Simulation summary

Calculations on an O atom (in a molecule with no bond to the surface; bonded to C and Si; accepting an H bond from O; one of 2 alike) of intact adsorbed Si(nPr)(OMe)3 on amorphous SiO2 with 4.1 OH per nm² (coverage 0.69 per nm²) with HSE06 ΔSCF on r2SCAN+rVV10 geometries (remark: its lab check passed, but had no case like this; one small patch, and a learned potential made the glass; the surface is metastable, as it has a lower form) yield a binding energy E$_{b}$ of the oxygen 1s level with respect to the vacuum level of the surface without adsorbates (calibrated to one measured line) of 538.08 eV and an oxygen 1s core-electron binding energy shift (ΔCEBE) from the same level in the substrate of -0.09 eV. Calculations on a surface O atom (bonded to Ru, and to Si of the adsorbate; 0.9 Å above the adsorbate-free surface's top heavy atom) beside reacted SiH3 (split into SiH2 (on O and Ru) and H (on Ru)) on Ru(0001)-p(2×2)-O (θ = 1/4, hcp sites) (coverage 0.99 per nm²) with r2SCAN ΔSCF on r2SCAN+rVV10 geometries (remark: its lab check passed, but had no case like this; other products may be lower) yield an O 1s binding energy (referenced to the Fermi level, calibrated to one measured line) of 529.01 eV. With PBEsol ΔSCF on r2SCAN+rVV10 geometries, we obtain for a surface O atom (bonded to 2 Al; 4.9 Å below the adsorbate-free surface's top heavy atom) beside reacted CF2 (turned into CH2F2O (with H2O from the slab, with no bond to the surface)) on non-crystalline Al$_{2}$O$_{3}$ carrying 7.2 OH per nm² of surface (coverage 0.90 per nm²) (remark: its lab check passed, but had no case like this; one small patch, and a learned potential made the glass; the surface is metastable, as it has a lower form; other products may be lower) a binding energy E$_{b}$ of the oxygen 1s level with respect to the vacuum level of the surface without adsorbates (calibrated to one measured line) of 534.65 eV and an oxygen 1s core-electron binding energy shift (ΔCEBE) from the same level in the substrate of -1.39 eV. With HSE06 ΔSCF on r2SCAN+rVV10 geometries, we obtain for a surface O atom (bonded to 3 Hf, and to Hf of the adsorbate; 1.4 Å below the adsorbate-free surface's top heavy atom) beside reacted HfBr4 (split into Br3Hf (on Hf and O) and Br (on Hf)) on hydroxylated monoclinic HfO$_{2}$(-111) surface (2.3 terminal OH/nm², 2.3 bridging OH/nm²) (coverage 0.76 per nm²) (remark: its lab check passed, but had no case like this; other products may be lower) a binding energy E$_{b}$ of the oxygen 1s level with respect to the vacuum level of the surface without adsorbates (calibrated to one measured line) of 535.50 eV and an oxygen 1s core-electron binding energy shift (ΔCEBE) from the same level in the substrate of 0.30 eV. Calculations on a surface O atom (bonded to Ga, and to Zn of the adsorbate; 0.7 Å above the adsorbate-free surface's top heavy atom) beside the adsorbed product of the step O-H* + O-ZnEt* → (O)2Zn* + C2H6 (earlier: ZnEt2 binds at O-H and loses Et as C2H6) on non-crystalline InGaZnO$_{4}$ carrying 6.9 OH per nm² of surface (coverage 0.86 per nm²) with r2SCAN ΔSCF on r2SCAN+rVV10 geometries (remark: its lab check passed, but had no case like this; one small patch, and a learned potential made the glass; the surface is metastable, as it has a lower form; the product may have lower forms) yield a binding energy E$_{b}$ of the oxygen 1s level with respect to the vacuum level of the surface without adsorbates (calibrated to one measured line) of 534.73 eV, an oxygen 1s core-electron binding energy shift (ΔCEBE) from the same level in the substrate of 0.19 eV, a ΔBE_initial(O 1s) vs. substrate peak of -0.27 eV and an O 1s core-level shift from the substrate line (final-state part only) of 0.46 eV. Calculations on an O atom (bonded to C, and to Ir of the surface) of intact adsorbed HCOOH on (2×2) phase of fcc-site O on Ir(111) at 1/4 ML coverage (coverage 0.98 per nm²) with RPBE ΔSCF on r2SCAN+rVV10 geometries yield an O 1s binding energy (referenced to the Fermi level, calibrated to one measured line) of 532.09 eV. Calculations on a surface O atom (bonded to 3 Mo, and to Si of the adsorbate; 0.3 Å above the adsorbate-free surface's top heavy atom) beside reacted SiCl4 (split into Cl3Si (on O) and Cl (on Mo)) on Mo(110), with half a layer of O in threefold hollows (2×1) (coverage 0.89 per nm²) with RPBE ΔSCF on r2SCAN+rVV10 geometries (remark: its lab check passed, but had no case like this; other products may be lower) yield an O 1s binding energy (referenced to the Fermi level, calibrated to one measured line) of 531.87 eV. Calculations on an O atom (in a molecule with no bond to the surface; bonded to H and C; donating an H bond to O) of intact adsorbed acetic acid on OH/H-terminated Si(100)-(2×1) (one of each per dimer, all OH on the same side of the dimer row) (coverage 0.85 per nm²) with HSE06 ΔSCF on r2SCAN+rVV10 geometries (remark: at best metastable, as a reacted form is lower) yield a binding energy E$_{b}$ of the oxygen 1s level with respect to the vacuum level of the surface without adsorbates (calibrated to one measured line) of 538.11 eV.